Computed values

alpha-aluminum oxide in R-3c, #167, (Ge_Al + Zn_Al) complex, charge +1, spin 1/2, about C1 symmetry, nucleus: Zn with 6 O at 1.92 to 2.18 Å, part of the defect, 2.08 Å from the atom with the most spin / HSE06 (remark: the isotropic part lacks core polarization) / principal ⁶⁷Zn hyperfine value (smallest in size) -52.0 MHz / principal ⁶⁷Zn hyperfine value (middle in size) -53.6 MHz / principal ⁶⁷Zn hyperfine value (largest in size) -109 MHz
beta-gallium(III) oxide, (Zn_Ga + Zn_Ga) complex, charge -1, spin 1/2, on the Ga site with 4 O at a mean 1.84 Å and the Ga site with 4 O at a mean 1.84 Å, about Cs symmetry, nucleus: Zn with 4 O at 1.89 to 1.99 Å, part of the defect, 1.99 Å from the atom with the most spin, mean of 2 alike / HSE06 (remark: the isotropic part lacks core polarization) / principal ⁶⁷Zn hyperfine value (smallest in size) -11.7 MHz / principal ⁶⁷Zn hyperfine value (middle in size) -12.0 MHz / principal ⁶⁷Zn hyperfine value (largest in size) -16.7 MHz